Relaxed structures from a DFT study of interstitial Ag at the perfect screw dislocation in CdTe (F-43m)

They can include metastable forms and reference structures, such as a clean host or a free molecule. Learned potentials proposed many of the starting structures, and made any amorphous part.

The defect in the dipole's cell (AgCd288Te288, charge +1), relaxed in r2SCAN:
577
Lattice="24.4714 -22.6404 2.3182 23.7863 22.6404 -2.3204 0 0 18.5481" pbc="T T T"
Te 17.028 14.512 -0.965
Cd 17.009 11.686 -0.93
Cd 33.039 11.895 -0.851
Cd 30.332 8.119 -0.784
Te 27.679 7.116 -0.681
Cd 22.312 7.962 -0.69
Te 22.339 10.794 -0.687
Te 30.363 10.945 -0.706
Cd 24.996 11.788 -0.633
Cd 19.677 15.471 -0.569
Te 25 14.618 -0.474
Cd 27.655 15.61 -0.503
Te 27.605 18.436 -0.202
Te 19.725 18.283 -0.056
Cd 22.346 19.324 -0.135
Te 2.264 -0.466 0.301
Cd 4.918 0.517 0.329
Cd 14.454 -3.306 0.481
Te 10.283 -0.429 0.535
Cd 45.099 0.389 0.477
Te 4.889 3.345 0.58
Te 42.438 -0.614 0.707
Cd 7.556 4.292 0.761
Te 7.573 7.13 0.803
Cd 39.751 4.262 0.955
Cd 36.175 -7.114 1.106
Te 39.742 7.09 1.076
Cd 10.261 8.017 1.063
Te 14.612 -11.765 1.214
Te 36.473 -4.246 1.223
Cd 37.038 0.606 1.25
Te 37.038 3.417 1.25
Cd 12.978 11.724 1.194
Te 12.94 3.245 1.28
Te 15.628 6.987 1.339
Cd 34.369 8.114 1.337
Cd 11.936 -6.941 1.443
Cd 12.908 0.41 1.394
Te 18.334 10.75 1.411
Te 34.377 10.943 1.449
Cd 15.629 4.15 1.512
Cd 31.646 4.381 1.528
Te 31.684 7.198 1.524
Cd 18.308 7.919 1.5
Te 9.263 -7.912 1.645
Te 34.302 -0.209 1.589
Te 23.666 7.038 1.63
Cd 26.322 8.035 1.638
Cd 21 11.713 1.634
Cd 29.005 11.859 1.624
Te 11.941 -4.108 1.748
Cd 34.112 -2.953 1.742
Te 20.986 3.226 1.679
Te 29.006 3.363 1.707
Cd 23.643 4.211 1.737
Te 26.349 10.864 1.677
Te 18.331 -0.587 1.818
Te 21.003 14.541 1.759
Te 29.016 14.688 1.795
Cd 20.983 0.399 1.914
Cd 28.972 0.546 1.883
Cd 23.654 15.541 1.857
Cd 6.47 -3.213 2.006
Te 26.35 -0.481 1.974
Te 23.628 18.365 2.186
Cd 26.268 19.369 2.152
Te 23.846 -4.294 2.417
Te 31.774 -4.234 2.405
Cd 26.478 -3.29 2.374
Cd 18.514 -3.365 2.492
Te 6.267 -0.43 2.631
Cd 0.909 0.466 2.648
Te 46.511 -0.528 2.744
Te 29.371 -7.987 2.819
Cd 23.967 -7.116 2.758
Te 15.867 -4.303 2.808
Cd 23.986 -18.439 2.893
Te 26.693 -11.789 2.948
Te 21.307 -8.078 2.855
Cd 32.059 -7.091 2.909
Cd 8.914 0.541 2.86
Te 21.315 -19.41 2.993
Te 24.001 -15.598 3.002
Cd 26.669 -14.632 2.991
Cd 21.321 -10.91 3
Cd 29.363 -10.837 3.014
Cd 43.748 4.158 3.01
Cd 18.653 -14.677 3.15
Cd 15.94 -7.119 3.129
Cd 41.081 0.35 3.067
Te 8.911 3.365 3.091
Te 18.647 -11.841 3.188
Te 34.75 -11.772 3.218
Te 40.38 -4.369 3.222
Te 41.064 3.207 3.223
Te 37.482 -8.067 3.45
Te 11.6 7.052 3.406
Cd 38.409 8.051 3.422
Te 38.316 -0.434 3.539
Te 14.308 10.779 3.53
Cd 13.275 -10.785 3.561
Cd 37.851 -3.227 3.556
Cd 11.591 4.208 3.566
Cd 35.701 4.355 3.586
Te 35.709 7.177 3.644
Cd 14.292 7.939 3.639
Te 13.27 -7.949 3.719
Cd 40.183 -7.171 3.662
Cd 17.004 11.682 3.717
Te 17.007 14.515 3.701
Te 14.286 -0.664 3.836
Te 33.004 3.475 3.841
Te 19.649 6.974 3.828
Cd 33.037 11.895 3.787
Cd 32.904 0.677 3.925
Te 16.956 3.178 3.854
Cd 22.313 7.948 3.945
Cd 30.329 8.12 3.851
Te 22.345 10.778 3.946
Te 30.36 10.945 3.931
Cd 7.899 -6.997 3.987
Cd 19.625 4.141 3.981
Cd 27.646 4.292 4.023
Te 27.675 7.118 3.956
Cd 24.999 11.779 4.002
Cd 16.934 0.335 4.093
Te 24.999 3.289 4.065
Cd 19.665 15.496 4.077
Cd 27.661 15.606 4.131
Cd 10.471 -3.165 4.193
Te 30.326 -0.413 4.216
Te 25.012 14.607 4.155
Te 7.831 -4.163 4.286
Te 22.352 -0.536 4.258
Cd 24.992 0.466 4.274
Te 27.617 18.431 4.441
Te 19.623 18.302 4.54
Cd 22.265 19.295 4.517
Cd 42.79 -3.346 4.563
Te 27.821 -4.257 4.714
Cd 22.5 -3.34 4.716
Cd 30.42 -3.202 4.702
Te 19.859 -4.324 4.825
Te 2.261 -0.468 4.947
Cd 4.915 0.513 4.971
Te 25.326 -8.043 5.089
Cd 27.988 -7.081 5.117
Cd 14.453 -3.308 5.119
Cd 45.133 0.387 5.109
Te 25.349 -19.343 5.201
Cd 28.014 -18.373 5.222
Cd 19.957 -7.142 5.171
Te 10.279 -0.432 5.175
Te 4.887 3.341 5.221
Te 28.029 -15.534 5.312
Cd 22.649 -14.683 5.327
Te 22.665 -11.842 5.317
Te 30.732 -11.732 5.348
Cd 25.332 -10.882 5.261
Te 33.469 -7.938 5.278
Te 42.452 -0.599 5.327
Cd 30.701 -14.579 5.429
Te 17.291 -8.068 5.439
Cd 7.553 4.285 5.399
Te 7.566 7.123 5.442
Te 19.976 -15.64 5.458
Cd 17.303 -10.899 5.518
Cd 33.419 -10.806 5.51
Cd 39.77 4.218 5.573
Te 39.747 7.055 5.708
Cd 10.255 8.003 5.701
Cd 36.177 -7.132 5.764
Cd 12.964 11.696 5.838
Te 14.612 -11.756 5.858
Ag 40.396 -4.461 5.879
Te 36.513 -4.261 5.882
Cd 37.048 0.595 5.876
Te 12.936 3.241 5.919
Te 37.045 3.405 5.881
Cd 12.905 0.406 6.032
Te 15.624 6.98 5.978
Cd 34.364 8.117 5.981
Te 18.332 10.732 6.048
Cd 11.935 -6.943 6.081
Cd 15.627 4.144 6.15
Cd 18.307 7.905 6.133
Te 34.374 10.945 6.089
Te 34.313 -0.226 6.224
Cd 31.638 4.386 6.168
Te 31.679 7.202 6.162
Te 9.26 -7.912 6.283
Te 20.985 3.224 6.316
Te 29 3.364 6.343
Te 23.663 7.038 6.272
Cd 26.319 8.034 6.277
Te 26.346 10.864 6.319
Cd 20.997 11.696 6.263
Cd 29.002 11.858 6.262
Te 11.94 -4.109 6.385
Cd 34.139 -2.973 6.4
Cd 23.642 4.211 6.376
Te 21.023 14.519 6.36
Te 29.012 14.686 6.436
Te 18.331 -0.588 6.455
Cd 28.965 0.546 6.519
Cd 23.663 15.537 6.481
Cd 6.478 -3.214 6.643
Te 26.344 -0.481 6.609
Cd 20.984 0.397 6.551
Te 23.624 18.354 6.801
Cd 26.256 19.369 6.78
Te 31.785 -4.236 7.044
Cd 26.469 -3.291 7.006
Te 23.839 -4.297 7.052
Cd 18.515 -3.367 7.129
Te 6.262 -0.432 7.273
Cd 0.888 0.449 7.293
Cd 23.965 -7.118 7.396
Te 15.867 -4.304 7.445
Te 46.489 -0.545 7.397
Cd 23.987 -18.439 7.532
Te 21.305 -8.081 7.493
Te 29.365 -7.99 7.457
Cd 8.909 0.539 7.5
Te 21.317 -19.414 7.629
Te 24 -15.599 7.64
Cd 26.669 -14.633 7.629
Te 26.69 -11.791 7.586
Cd 21.319 -10.914 7.639
Cd 32.051 -7.095 7.552
Cd 29.361 -10.839 7.653
Cd 41.098 0.316 7.739
Te 8.907 3.362 7.731
Cd 43.749 4.143 7.653
Cd 18.648 -14.682 7.792
Te 18.645 -11.847 7.827
Cd 15.94 -7.12 7.767
Te 34.736 -11.789 7.857
Te 41.068 3.18 7.859
Te 11.595 7.045 8.046
Te 37.463 -8.1 8.102
Cd 38.415 8.029 8.052
Cd 13.273 -10.783 8.206
Cd 37.812 -3.214 8.249
Te 38.319 -0.442 8.169
Cd 11.587 4.203 8.206
Cd 35.706 4.343 8.22
Te 14.307 10.764 8.171
Te 35.71 7.166 8.279
Cd 14.287 7.929 8.28
Te 13.27 -7.947 8.359
Cd 40.183 -7.297 8.401
Cd 17.012 11.635 8.377
Cd 33.033 11.896 8.426
Te 17.073 14.439 8.379
Te 40.288 -4.478 8.522
Te 14.287 -0.664 8.473
Te 16.957 3.177 8.493
Te 33.004 3.473 8.471
Te 19.648 6.973 8.468
Cd 30.326 8.12 8.491
Cd 7.894 -6.998 8.626
Cd 32.902 0.676 8.551
Cd 19.626 4.141 8.619
Te 27.673 7.117 8.594
Cd 22.309 7.958 8.586
Te 22.338 10.787 8.59
Te 30.358 10.945 8.569
Cd 24.992 11.788 8.641
Cd 16.935 0.334 8.73
Te 24.997 3.287 8.704
Cd 27.645 4.291 8.662
Cd 19.716 15.54 8.654
Cd 10.473 -3.165 8.831
Te 30.322 -0.415 8.847
Te 24.998 14.615 8.802
Cd 27.649 15.606 8.77
Te 7.834 -4.164 8.926
Te 22.351 -0.538 8.896
Cd 24.991 0.464 8.913
Te 27.611 18.432 9.071
Cd 22.19 19.208 9.12
Te 27.81 -4.262 9.346
Cd 30.406 -3.205 9.329
Te 19.606 18.235 9.307
Cd 42.839 -3.456 9.351
Cd 22.499 -3.343 9.355
Te 19.857 -4.327 9.462
Te 2.248 -0.471 9.593
Cd 4.902 0.512 9.61
Te 25.322 -8.047 9.727
Te 25.34 -19.356 9.839
Cd 19.955 -7.146 9.808
Cd 27.985 -7.085 9.756
Cd 14.454 -3.308 9.756
Te 10.282 -0.432 9.811
Cd 45.095 0.364 9.771
Cd 28.004 -18.381 9.861
Te 28.023 -15.542 9.95
Cd 25.328 -10.886 9.9
Te 33.455 -7.951 9.917
Te 4.883 3.341 9.86
Cd 22.646 -14.69 9.966
Te 22.662 -11.848 9.955
Te 30.725 -11.74 9.987
Te 42.435 -0.654 9.996
Cd 7.549 4.29 10.038
Te 19.975 -15.653 10.095
Cd 30.695 -14.586 10.068
Te 17.289 -8.073 10.077
Te 7.571 7.128 10.08
Cd 17.3 -10.905 10.157
Cd 33.412 -10.815 10.151
Cd 39.776 4.196 10.215
Te 39.747 7.037 10.343
Cd 10.26 8.02 10.338
Cd 36.157 -7.125 10.405
Te 14.612 -11.773 10.493
Te 36.408 -4.262 10.518
Cd 37.05 0.577 10.521
Te 37.047 3.39 10.514
Cd 12.983 11.745 10.465
Te 12.938 3.24 10.557
Te 15.627 6.979 10.618
Cd 34.365 8.114 10.613
Cd 11.933 -6.941 10.72
Cd 12.907 0.406 10.67
Te 18.351 10.716 10.707
Te 34.373 10.942 10.723
Cd 15.628 4.144 10.789
Cd 31.642 4.38 10.803
Te 31.679 7.197 10.797
Cd 18.314 7.892 10.784
Te 9.259 -7.911 10.921
Te 34.299 -0.21 10.859
Te 23.663 7.039 10.909
Cd 26.318 8.037 10.914
Cd 21.004 11.722 10.914
Cd 29 11.86 10.899
Te 11.942 -4.108 11.024
Cd 34.07 -2.948 11.046
Te 20.985 3.223 10.955
Te 29.002 3.362 10.98
Cd 23.641 4.211 11.014
Te 26.344 10.866 10.954
Te 21.006 14.538 11.016
Te 18.332 -0.589 11.092
Te 29.011 14.689 11.071
Cd 23.643 15.538 11.139
Te 26.347 -0.483 11.247
Cd 20.984 0.397 11.189
Cd 28.969 0.544 11.157
Cd 6.473 -3.214 11.279
Te 23.625 18.365 11.426
Cd 26.259 19.366 11.415
Cd 26.472 -3.293 11.645
Te 23.84 -4.298 11.69
Te 31.738 -4.243 11.685
Cd 18.514 -3.367 11.766
Te 6.267 -0.431 11.905
Cd 0.848 0.434 11.936
Cd 23.962 -7.12 12.034
Te 46.468 -0.599 12.036
Te 21.303 -8.085 12.13
Te 29.361 -7.995 12.097
Te 15.867 -4.305 12.082
Cd 8.912 0.543 12.134
Cd 23.977 -18.452 12.171
Te 26.686 -11.797 12.225
Cd 32.048 -7.097 12.19
Te 21.31 -19.432 12.273
Te 23.995 -15.61 12.278
Cd 26.663 -14.64 12.267
Cd 21.316 -10.919 12.277
Cd 29.356 -10.844 12.291
Cd 43.735 4.127 12.294
Cd 18.647 -14.693 12.43
Cd 15.938 -7.12 12.403
Cd 41.045 0.256 12.388
Te 8.911 3.367 12.366
Te 18.643 -11.856 12.464
Te 34.755 -11.771 12.494
Te 41.062 3.142 12.499
Te 40.456 -4.315 12.565
Te 37.512 -8.054 12.724
Te 11.602 7.057 12.681
Cd 38.413 8.034 12.678
Cd 13.272 -10.787 12.836
Cd 37.903 -3.341 12.832
Te 38.28 -0.497 12.807
Cd 11.591 4.213 12.841
Cd 35.709 4.342 12.849
Te 14.314 10.788 12.801
Cd 40.21 -7.064 12.936
Te 35.711 7.166 12.911
Cd 14.293 7.95 12.912
Te 17.041 14.519 12.933
Te 13.269 -7.951 12.994
Cd 17.007 11.696 12.984
Te 14.288 -0.664 13.111
Te 16.959 3.177 13.131
Te 33.006 3.476 13.111
Te 19.655 6.966 13.115
Cd 30.328 8.12 13.126
Cd 33.034 11.896 13.061
Cd 32.904 0.679 13.196
Te 27.674 7.117 13.23
Cd 22.315 7.955 13.225
Te 22.346 10.784 13.231
Te 30.358 10.945 13.205
Cd 7.894 -6.996 13.263
Te 24.999 3.288 13.34
Cd 19.629 4.135 13.261
Cd 27.647 4.291 13.297
Cd 24.999 11.785 13.281
Cd 19.679 15.531 13.325
Cd 16.937 0.334 13.368
Te 25.008 14.613 13.44
Cd 27.658 15.609 13.408
Cd 10.473 -3.162 13.468
Te 22.352 -0.537 13.534
Te 30.324 -0.413 13.488
Cd 24.993 0.464 13.549
Te 7.833 -4.161 13.561
Te 27.615 18.434 13.708
Cd 22.288 19.331 13.738
Te 19.661 18.321 13.824
Te 27.806 -4.262 13.99
Cd 22.5 -3.341 13.992
Cd 30.4 -3.202 13.981
Te 19.858 -4.326 14.099
Te 2.259 -0.469 14.216
Cd 4.911 0.516 14.24
Te 25.32 -8.05 14.364
Cd 19.955 -7.145 14.445
Cd 27.981 -7.086 14.394
Cd 14.453 -3.308 14.393
Te 10.284 -0.429 14.445
Cd 45.048 0.286 14.386
Te 25.329 -19.368 14.479
Cd 27.993 -18.387 14.499
Cd 25.325 -10.889 14.537
Te 4.888 3.345 14.493
Te 28.022 -15.546 14.586
Cd 22.64 -14.697 14.604
Te 22.659 -11.855 14.593
Te 30.732 -11.737 14.622
Te 33.475 -7.939 14.55
Te 19.97 -15.666 14.735
Cd 30.694 -14.584 14.704
Te 17.289 -8.072 14.712
Te 42.333 -0.636 14.722
Cd 7.554 4.294 14.672
Te 7.575 7.133 14.715
Cd 17.299 -10.903 14.791
Cd 33.419 -10.805 14.782
Cd 39.77 4.212 14.822
Cd 41.719 -3.486 14.872
Cd 36.187 -7.122 15.027
Te 39.745 7.053 14.972
Cd 10.264 8.025 14.972
Te 14.612 -11.77 15.125
Cd 37.052 0.585 15.131
Te 37.047 3.398 15.147
Cd 12.988 11.743 15.104
Te 36.496 -4.26 15.162
Te 12.94 3.246 15.191
Te 15.629 6.99 15.25
Cd 34.369 8.113 15.247
Cd 12.909 0.411 15.305
Te 18.34 10.749 15.318
Cd 11.932 -6.941 15.354
Cd 15.63 4.153 15.423
Cd 31.643 4.385 15.44
Te 31.682 7.201 15.434
Cd 18.31 7.92 15.41
Te 34.376 10.942 15.358
Te 34.31 -0.223 15.495
Te 23.667 7.039 15.549
Cd 21.002 11.728 15.54
Cd 29.005 11.86 15.537
Te 9.259 -7.912 15.557
Te 20.989 3.223 15.597
Te 29.004 3.364 15.617
Cd 26.323 8.035 15.552
Te 26.349 10.865 15.595
Te 11.94 -4.108 15.66
Cd 34.13 -2.971 15.662
Te 18.333 -0.588 15.73
Cd 23.645 4.211 15.652
Te 21.008 14.553 15.651
Te 29.013 14.689 15.711
Cd 20.986 0.396 15.828
Cd 28.969 0.546 15.794
Cd 23.657 15.546 15.764
Cd 6.477 -3.211 15.916
Te 26.348 -0.481 15.885
Cd 26.261 19.369 16.048
Te 23.618 18.374 16.056
Te 23.838 -4.297 16.329
Te 31.777 -4.233 16.315
Cd 26.468 -3.291 16.287
Cd 18.515 -3.366 16.403
Te 6.27 -0.428 16.539
Cd 0.893 0.463 16.556
Te 29.367 -7.993 16.73
Cd 23.964 -7.119 16.67
Te 15.867 -4.303 16.719
Te 46.494 -0.529 16.668
Cd 23.945 -18.473 16.803
Te 21.304 -8.082 16.767
Cd 32.053 -7.091 16.816
Cd 8.915 0.545 16.769
Te 21.285 -19.484 16.906
Te 23.989 -15.626 16.913
Cd 26.655 -14.647 16.9
Te 26.688 -11.801 16.859
Cd 21.317 -10.915 16.911
Cd 29.357 -10.844 16.924
Cd 43.754 4.155 16.915
Cd 15.94 -7.119 17.039
Cd 41.06 0.432 17.032
Te 8.913 3.369 17.001
Cd 18.645 -14.684 17.061
Te 18.644 -11.849 17.098
Te 34.759 -11.765 17.128
Te 41.052 3.268 17.16
Te 11.601 7.058 17.317
Cd 38.413 8.038 17.312
Te 37.518 -8.051 17.364
Te 40.397 -4.312 17.371
Te 14.313 10.785 17.439
Cd 13.274 -10.785 17.47
Cd 40.229 -7.127 17.543
Cd 37.853 -3.194 17.481
Te 38.301 -0.403 17.459
Cd 11.592 4.214 17.476
Cd 35.711 4.345 17.484
Te 35.712 7.169 17.548
Cd 14.293 7.945 17.549
Te 13.27 -7.949 17.629
Te 14.289 -0.662 17.746
Te 33.008 3.475 17.746
Te 19.649 6.983 17.743
Cd 32.907 0.677 17.821
Te 16.959 3.182 17.765
Cd 7.895 -6.996 17.9
Cd 19.626 4.149 17.894
Cd 27.649 4.29 17.935
Cd 16.936 0.338 18.003
Te 25.002 3.287 17.978
Cd 10.471 -3.163 18.105
Te 30.328 -0.412 18.124
Te 7.831 -4.162 18.2
Te 22.354 -0.537 18.172
Cd 24.995 0.464 18.188
Te 27.818 -4.258 18.623
Cd 42.816 -3.41 18.578
Cd 22.5 -3.341 18.632
Cd 30.415 -3.202 18.606
Te 19.859 -4.325 18.737
Te 25.327 -8.044 19
Cd 27.99 -7.082 19.028
Te 25.339 -19.346 19.108
Cd 28.005 -18.375 19.131
Cd 19.956 -7.143 19.081
Te 28.026 -15.536 19.221
Cd 22.65 -14.683 19.235
Te 22.666 -11.843 19.227
Cd 25.333 -10.882 19.171
Te 33.471 -7.938 19.183
Cd 30.699 -14.579 19.338
Te 30.733 -11.732 19.257
Te 17.289 -8.069 19.349
Te 19.979 -15.641 19.366
Cd 17.3 -10.9 19.427
Cd 33.42 -10.805 19.417
